Simulation summary

According to r2SCAN, an As dangling bond (backed by one Al, one Ga and one In) with added Cl near the interface of Al2O3 on As-terminated In0.5Ga0.5As(001) (1.1 Å deep in In0.5Ga0.5As, interface 1, top As-terminated In0.5Ga0.5As(001)/Al2O3 interface) (remark: one site in one model; shallow levels aren't counted; a lower structure may be missing; the passivant doesn't stay bonded at the defect; the defect moves or rebonds away from this site) has a charge state with the lowest formation energy at every Fermi level in the In0.5Ga0.5As gap of 0.00 e.
At the HSE06 level, an In vacancy near the heterointerface of In0.5Ga0.5As grown pseudomorphically on InP(001) (depth 2.2 Å in In0.5Ga0.5As from interface 1, 4 As nearest neighbours) (remark: one site in one model; shallow levels aren't counted; the defect moves or rebonds away from this site) shows a charge state with the lowest formation energy at every Fermi level in the In0.5Ga0.5As gap of 1 e.